DFT results

| compound | space group | case | method | remark | electron effective mass [m_0] |
|---|---|---|---|---|---|
| W4SSe7 | P3m1 | +2.4% biaxial strain in the (0001) plane | GFN1-xTB (tight binding) | - | 0.61 |
| orthorhombic Ge<sub>2</sub>Si | Imm2, orthorhombic | - | r²SCAN | doubtful | 0.26 |